Formula; Symmetry; System; Method; Remark; Result
amorphous Si36O75H6 cell representing SiO2 with one OH per six silicon atoms; -; reaction Si-OH + HBr → Si-Br + H2O of one molecule with one Si-OH bond, lowest among the bonds of this kind examined; rev-vdW-DF2 on r²SCAN+rVV10 geometries; "the same calculation in r2SCAN+rVV10 missed its lab check on reaction energies; the glass is a bond-switching model"; reaction energy (from the free gas and the empty glass, with the by-product removed to the gas, negative if favourable) 0.12 eV
amorphous oxide of In and Ga in the atomic ratio 2:1; -; "O atom (bonded to 4 In; 1.94 Å from the defect) at an O vacancy (charge +2; the missing O was bonded to 2 In and 1 Ga; nearest metals In at 2.0 Å, In at 2.1 Å, Ga at 2.4 Å, In at 2.9 Å and Ga at 3.4 Å)"; r2SCAN meta-GGA; "such values missed their lab check; a learned potential made the glass; includes a lasting rearrangement of the glass"; "quadrupole coupling C_Q of ¹⁷O -2.33 MHz; field-gradient asymmetry η 0.75"
amorphous oxide with a metal composition of In:Ga:Zn = 1:3:6; -; "Zn atom (neighbours O at 1.93, 2.00 and 2.01 Å; H at 1.64 Å; nearest metal Zn at 2.93 Å; 1.64 Å from the defect) at an O vacancy holding one H (charge +1; as H on metal; the missing O was bonded to 4 Zn; nearest metals Zn at 1.8 Å, Zn at 2.1 Å, Zn at 2.7 Å, Zn at 2.8 Å and Ga at 3.5 Å)"; LAK on r²SCAN geometries; "such values missed their lab check; a learned potential made the glass"; "quadrupole coupling C_Q of ⁶⁷Zn -13.6 MHz; field-gradient asymmetry η 0.33"
theta-aluminum(III) oxide; C2/m, no. 12; iron interstitial defect, most stable configuration on the diffusion path; DFT (PBEsol); not checked against measurements; "relaxation volume (charge +1, Fermi level at the valence band top) 12.6 Å³; relaxation volume (charge +1, Fermi level at the conduction band bottom) 19.7 Å³"
aqueous conversion of [Cd(C6H5O7)(OH)(H2O)]²⁻ (roughly trigonal bipyramidal, singlet, ligand bound by 1 alcohol OH and 2 carboxyl O, protonated at coordinated alcohol O) to [Cd(C6H5O7)(OH)]²⁻ (tetrahedral, singlet, ligand bound by 1 alcohol OH and 2 carboxyl O, protonated at coordinated alcohol O); -; "balanced by liquid water; ligand, in any protonation state: citrate"; r²SCAN-D4/SMD//B3LYP-D4 with no outer waters; not checked against measurements; standard Gibbs energy change at 25 °C 1.7 kJ/mol
surface reaction CCHCHCHCO_ads → CCHCHCHC_ads + O_ads on single-crystal Ir(100); -; -; rev-vdW-DF2; this method missed its lab check; activation barrier from the adsorbed reactant 0.65 eV
threefold-coordinated (sp²) amorphous BN; -; reaction B-N + HCl → B-Cl + H-N of one molecule with one B-N bond, transition state for attack at the B of one BN3 unit, on a typical 1.44 Å bond whose leaving N is shared by 3 B at 110° and 119° to it; r²SCAN+rVV10; "the glass is a bond-switching model; the highest of 2 saddles; a higher saddle may lie on the way"; "Bader charge of the attacked B 2.26 e; Bader charge of the leaving N -2.14 e; Bader charge of the molecule's Cl -0.52 e; Bader charge of the transferred H 0.41 e"
4H-SiC; P63mc; Cd on Si's site, 4H polytype, charge +1, spin 3/2, on the hexagonal site of Si, about C3v symmetry, nucleus: Si with 4 C at 1.86 to 1.88 Å, 1.86 Å from the atom with the most spin, mean of 3 alike, the lower in isotropic coupling's size of 2 such; r²SCAN on HSE06 geometries; the isotropic part lacks core polarization; "isotropic ²⁹Si hyperfine coupling a 6.52 MHz; axial ²⁹Si hyperfine coupling b (A∥ = a + 2b) -0.26 MHz"
amorphous-phase InGaZnO4; -; "O atom (bonded to 2 In and 2 Ga; 3.07 Å from the defect) at interstitial H (charge +1; as a hydroxyl; nearest metals Ga at 2.5 Å, Ga at 2.5 Å, In at 2.8 Å, In at 2.8 Å and Ga at 3.2 Å)"; r2SCAN meta-GGA; "such values missed their lab check; a learned potential made the glass; includes a lasting rearrangement of the glass"; "quadrupole coupling C_Q of ¹⁷O -1.47 MHz; field-gradient asymmetry η 0.82"
monoclinic gallium sesquioxide; -; titanium incorporated on the gallium sublattice, charge 0, spin 1/2, on the Ga site with 6 O at a mean 2.00 Å, about Cs symmetry, nucleus: Ga with 6 O at 1.93 to 2.07 Å, 3.07 Å from the atom with the most spin, mean of 2 alike; DD-PBE0 on HSE06 geometries; the sign means little, as η is near 1; quadrupole coupling eQVzz/h of ⁶⁹Ga -7.19 MHz
Ru(0001), with a quarter layer of O in hcp hollows (2×2); -; "O atom (bonded to C, and to Ru of the surface; one of 3 alike) of intact adsorbed Co(CO)3(NO), coverage 0.99 per nm²"; RPBE ΔSCF on r²SCAN+rVV10 geometries; not checked against measurements; core-level O 1s binding-energy shift (relative to O bonded to C in gaseous Co(CO)3(NO), after adding the adsorbate-free surface's work function) -3.85 eV
S at the coincidence interface of Ru(0001) with two sheets of graphene; -; interfacial area of 0.82 nm² per solute, 13:16 surface-cell matching, rotated 13.9°, strains of -1% and -1% applied to the graphene; rev-vdW-DF2; "the same calculation in r2SCAN missed its lab check; an idealized interface, with no sites tried inside the graphene"; Rice-Wang change in the work of separation per solute atom (negative if embrittling) (solute on the Ru fracture surface) -2.03 eV
(111)-oriented silicon with hydrogen surface termination outside the reaction site; -; band of the antisymmetric deformation of GeH3 bonded to Si (4 modes per cell) at the reacting site after the step Ge2H6(g) → GeH3* + GeH3* (at two neighbouring top atoms (bare Si and bare Si)), slab model with a cell area of 1.2 nm²; r²SCAN+rVV10; the product may have lower forms; "harmonic wavenumber of the band's lowest mode 872 cm-1; harmonic wavenumber of the band's highest mode 883 cm-1"
zinc-blende boron monophosphide; -; antimony incorporated on the phosphorus sublattice, uncharged; HSE06 (partly with r²SCAN force constants) + T-matrix; not checked against measurements; lowest resonant phonon-scattering frequency (sharp or broad, from the scattering phase shifts) 4.6 THz
reaction Rh(C2H4)2(acac)* → Rh(C2H4)2* + acac* on Rh(211) precovered with 11.2 H per nm²; -; 1.78 nm² cell, acac: acetylacetonate; RPBE//rev-vdW-DF2; the reactant is unbound in this method, so this means little; activation barrier from the adsorbed reactant 0.45 eV
La interstitial in a-Ti38B25N37; -; starting positions at the largest voids, after relaxation, mean over sites; RPBE on r²SCAN geometries; "not checked against measurements; a learned potential made the glass"; solution energy (against bulk La) -0.01 eV
OH-terminated m-HfO2(-111) (terminal OH: 2.3 nm⁻², bridging OH: 2.3 nm⁻²); -; "I atom (in I3Si; bonded to Si, and to Hf of the surface) of reacted SiI4 (split into I3Si (on Hf and O) and I (on Hf)), adsorbate coverage of 0.76 per nm²"; PBEsol ΔSCF on r²SCAN+rVV10 geometries; "its lab check passed, but had no case like this; other products may be lower"; core-level I 3d5/2 binding energy (from the vacuum level of the adsorbate-free surface, calibrated to one measured line) 625.64 eV
gaseous ZrCl(NH2); -; name: amidochlorozirconium; binary-encounter-Bethe (BEB) theory on G0W0 levels//ωB97X-D3(BJ); "not checked against measurements; a ground state's spin is unsure"; "total electron-impact ionization cross section at 50 eV 12.3 Å²; total electron-impact ionization cross section at 70 eV 12.5 Å²; total electron-impact ionization cross section at 100 eV 11.8 Å²; total electron-impact ionization cross section at 200 eV 9.07 Å²; total electron-impact ionization cross section at 500 eV 5.20 Å²; total electron-impact ionization cross section at 1000 eV 3.12 Å²"
amorphous SiBCN (hydrogen content 8 at.%, cell composition Si28B24N54C8H10); -; one NO molecule; PBE0-D3(BJ) on r²SCAN+rVV10 geometries; "not checked against measurements; the glass is a bond-switching model; the search can miss sites where the gas takes an electron or reacts; for the intact gas, which may also react with the glass; may be too low, as a cell with no path isn't counted; in some cells counted from a lower form of the glass, or what the saddle joins is unconfirmed, or the barrier is only a lower bound for its path, or the top is approximate, as no saddle converged, or a structure isn't fully relaxed, or another electronic state may be lower"; barrier to diffusion (highest point of the easiest path through the glass, relative to the lowest site, median over 4 cells) 1.12 eV
rutile germanium(IV) oxide; P4_2/mnm, no. 136; osmium incorporated on the germanium sublattice, charge 0, spin 1, about D2h symmetry, nucleus: O with 3 Ge at 1.86 to 1.93 Å, 3.47 Å from the atom with the most spin, mean of 4 alike; r²SCAN on HSE06 geometries; -; "quadrupole coupling eQVzz/h of ¹⁷O 7.83 MHz; net spin on the atom (in its Voronoi cell) 0.002 electrons"
interstitial hydrogen close to the interface between pseudomorphic In0.5Ga0.5P and GaAs(001); -; 5.3 Å deep on the In0.5Ga0.5P side of interface 1, q = +1 bonds to 1 P, q = -1 bonds to 1 Ga; HSE06 hybrid DFT; "one site in one model; its depth differs with its charge; this method missed its lab check"; effective correlation energy U (charge 0) -0.64 eV
thermal ALD of CuAl2 on Al/Cu-terminated θ-CuAl2(101) from [Cu(iPr-amd)]2, then AlH(CH3)2; -; doses: 10 Pa for 2 s then 100 Pa for 10 s, with 5 s purges, iPr-amd: N,N'-diisopropylacetamidinate; a mean-field microkinetic model on RPBE//rev-vdW-DF2 (worse than guessing on published processes); "this model missed its lab check; growth from the precursor alone may be false; the precursor already loosens a ligand as it lands; the model has no sink for the precursor's carbon, so any that stays limits growth; saturation is unsure, as dense layers rebuild the surface; the cycles deposit an excess of the co-reactant's metal, off the film's composition, with solid C favoured; the amount may depend on the film's assumed reach; the co-reactant alone keeps depositing its own metal"; "net Al growth per cycle (400 °C) 7800 atoms/nm²; net Cu growth per cycle (400 °C) 15 atoms/nm²"
thermally driven ALD of CoSi2 on cobalt/silicon-terminated CoSi2(110), dosing the diazadiene complex [Co(iPr-dad)2] and then SiH3CH3; -; doses: 10 Pa for 2 s then 100 Pa for 10 s, with 5 s purges, iPr-dad: 1,4-diisopropyl-1,4-diazabutadiene; a mean-field microkinetic model on rev-vdW-DF2 (worse than guessing on published processes); "this model missed its lab check; the model has no sink for the precursor's carbon, so any that stays limits growth; no growth of CoSi2, with solid C favoured; that may be false, as this functional puts deposition too far uphill"; "net Co growth per cycle (100 °C) 0.00 atoms/nm²; net Si growth per cycle (100 °C) 0.00 atoms/nm²; net Co growth per cycle (200 °C) 0.00 atoms/nm²; net Si growth per cycle (200 °C) 0.00 atoms/nm²; net Co growth per cycle (300 °C) 0.00 atoms/nm²; net Si growth per cycle (300 °C) 0.00 atoms/nm²"
bulk BP (F-43m) in which Te substitutes for 6.25% of the P (N_Te = 2.7×10²¹ cm⁻³); -; periodically repeated neutral dopants, lattice constants fixed at the undoped r2SCAN values, no SOC; r2SCAN meta-GGA; the same calculation in HSE06 missed its lab check; "calculated change in the band gap (undoped host with as many electrons in jellium) -0.020 eV; optical effective mass (undoped host with as many electrons in jellium) 0.443 m_e; unscreened plasma energy (undoped host with as many electrons in jellium) 2.89 eV"